DFT results

Crystal, Space group, Case, Method, Mean outward shift of the defect site's first shell of neighbours [Å], Largest shift of a host atom [Å]
titanium chromium molybdenum carbide Ti₂CrMoC₄, "P1̄, triclinic", "point defect Ti_{Cr}×, cell size N_atoms = 32", DFT-r2SCAN, 0.015, 0.042